DFT results

formula; space group; system; method; remark; result
trigonal LaLuO₂S; P3m1; +1.5% biaxial strain in the (0001) plane, other dimensions held; GGA-PBE; doubtful; shortest O–neighbor distance in the first coordination shell 1.965 angstrom
hexagonal Ta₂TiN₃; P-6; -; PET-OMat-S (machine-learned potential); -; wavenumber of the lowest-lying optical phonon at the Brillouin zone centre (negative if imaginary) 154.5 cm^-1
tetragonal Cr₂FeRuN; P4/mmm; at 1.5 GPa; GGA-PBEsol; -; V/N 10.4 Å3/atom
rhombohedral RbLiTa₂O₆; R32; on the lattice of KLiTa2O6; HSE06@PBE; -; theoretical band gap E_g 4.26 eV